La3Rh2B2N3 [I4/mmm] by DFT-r2SCAN => interband imaginary permittivity ε″ at 3 eV 11, interband imaginary permittivity ε″ at 5 eV 6.3
CaZrSe3 [P6_3/mmc] by r²SCAN+rVV10 => interband imaginary permittivity ε″ at 0.5 eV 8.9, interband imaginary permittivity ε″ at 0.75 eV 5.7, interband imaginary permittivity ε″ at 1 eV 12, interband imaginary permittivity ε″ at 1.25 eV 6.1, interband imaginary permittivity ε″ at 1.5 eV 4.0, interband imaginary permittivity ε″ at 2 eV 6.8
Ca3Mg4Ga4 [Immm] by DFT-r2SCAN => interband imaginary permittivity ε″ at 3 eV 9.2, interband imaginary permittivity ε″ at 5 eV 4.1
Sc4Rh2PdAu [R-3m] by DFT-r2SCAN => interband imaginary permittivity ε″ at 0.5 eV 49, interband imaginary permittivity ε″ at 0.75 eV 22, interband imaginary permittivity ε″ at 1 eV 13, interband imaginary permittivity ε″ at 1.25 eV 7.4, interband imaginary permittivity ε″ at 1.5 eV 6.8, interband imaginary permittivity ε″ at 2 eV 7.4
Ti3TaAl2C2 [P3m1] by DFT-r2SCAN => interband imaginary permittivity ε″ at 0.5 eV 38, interband imaginary permittivity ε″ at 0.75 eV 32, interband imaginary permittivity ε″ at 1 eV 28, interband imaginary permittivity ε″ at 1.25 eV 24, interband imaginary permittivity ε″ at 1.5 eV 20, interband imaginary permittivity ε″ at 2 eV 14
Ba3Ag2Zn2P4 [P-3m1] by r²SCAN+rVV10 => interband imaginary permittivity ε″ at 0.5 eV 0.20, interband imaginary permittivity ε″ at 0.75 eV 0.13, interband imaginary permittivity ε″ at 1 eV 0.20, interband imaginary permittivity ε″ at 1.25 eV 0.72, interband imaginary permittivity ε″ at 1.5 eV 1.5, interband imaginary permittivity ε″ at 2 eV 7.8
Ba2MgNbO6 [Fm-3m] by DFT-r2SCAN => interband imaginary permittivity ε″ at 3 eV 0.06, interband imaginary permittivity ε″ at 5 eV 5.5
Ni5SbAs [P4/mmm] by DFT-r2SCAN => interband imaginary permittivity ε″ at 3 eV 11, interband imaginary permittivity ε″ at 5 eV 7.4
Sr2Pd4In5 [Fmmm] by DFT-r2SCAN => interband imaginary permittivity ε″ at 3 eV 6.9, interband imaginary permittivity ε″ at 5 eV 4.7
Li2ZnSn [Fm-3m] by DFT-r2SCAN => interband imaginary permittivity ε″ at 3 eV 7.5, interband imaginary permittivity ε″ at 5 eV 4.2
Y3Cu8Zn [R3m] by DFT-r2SCAN => interband imaginary permittivity ε″ at 0.5 eV 105, interband imaginary permittivity ε″ at 0.75 eV 62, interband imaginary permittivity ε″ at 1 eV 43, interband imaginary permittivity ε″ at 1.25 eV 31, interband imaginary permittivity ε″ at 1.5 eV 22, interband imaginary permittivity ε″ at 2 eV 15
MnFe3 [I4/mmm] by DFT-r2SCAN => interband imaginary permittivity ε″ at 3 eV 15, interband imaginary permittivity ε″ at 5 eV 6.7
BaCu2S3 [Immm] by DFT-r2SCAN => interband imaginary permittivity ε″ at 0.5 eV 21, interband imaginary permittivity ε″ at 0.75 eV 10, interband imaginary permittivity ε″ at 1 eV 7.3, interband imaginary permittivity ε″ at 1.25 eV 4.3, interband imaginary permittivity ε″ at 1.5 eV 3.7, interband imaginary permittivity ε″ at 2 eV 3.2
LaCu2Ga2 [I4/mmm] by DFT-r2SCAN => interband imaginary permittivity ε″ at 3 eV 9.7, interband imaginary permittivity ε″ at 5 eV 9.6
CaRh2P2 [P-3m1] by DFT-r2SCAN => interband imaginary permittivity ε″ at 3 eV 9.2, interband imaginary permittivity ε″ at 5 eV 4.6
Pt9Si2Sb [P4/mmm] by DFT-r2SCAN => interband imaginary permittivity ε″ at 3 eV 24, interband imaginary permittivity ε″ at 5 eV 9.6
Nd2BiN [P4/nmm] by r²SCAN+rVV10 => interband imaginary permittivity ε″ at 3 eV 12, interband imaginary permittivity ε″ at 5 eV 9.9
ordered Sc3Ga0.5Al0.5 [P4/mmm] by DFT-r2SCAN => interband imaginary permittivity ε″ at 0.5 eV 49, interband imaginary permittivity ε″ at 0.75 eV 36, interband imaginary permittivity ε″ at 1 eV 29, interband imaginary permittivity ε″ at 1.25 eV 35, interband imaginary permittivity ε″ at 1.5 eV 32, interband imaginary permittivity ε″ at 2 eV 17
PdAg2Au [F-43m] by DFT-r2SCAN => interband imaginary permittivity ε″ at 3 eV 8.2, interband imaginary permittivity ε″ at 5 eV 3.9
Ni4AuZn5 [P4/mmm] by DFT-r2SCAN => interband imaginary permittivity ε″ at 0.5 eV 44, interband imaginary permittivity ε″ at 0.75 eV 26, interband imaginary permittivity ε″ at 1 eV 21, interband imaginary permittivity ε″ at 1.25 eV 20, interband imaginary permittivity ε″ at 1.5 eV 19, interband imaginary permittivity ε″ at 2 eV 12
Y2PdGa [Amm2] by DFT-r2SCAN => interband imaginary permittivity ε″ at 0.5 eV 58, interband imaginary permittivity ε″ at 0.75 eV 52, interband imaginary permittivity ε″ at 1 eV 43, interband imaginary permittivity ε″ at 1.25 eV 28, interband imaginary permittivity ε″ at 1.5 eV 19, interband imaginary permittivity ε″ at 2 eV 16
ScSb2 [Pnma] by DFT-r2SCAN => interband imaginary permittivity ε″ at 3 eV 20, interband imaginary permittivity ε″ at 5 eV 8.6
Zr8Cu3Ag [P4/mmm] by DFT-r2SCAN => interband imaginary permittivity ε″ at 3 eV 12, interband imaginary permittivity ε″ at 5 eV 8.9
inverse Heusler Fe2RhGe by DFT-r2SCAN => interband imaginary permittivity ε″ at 3 eV 16, interband imaginary permittivity ε″ at 5 eV 9.6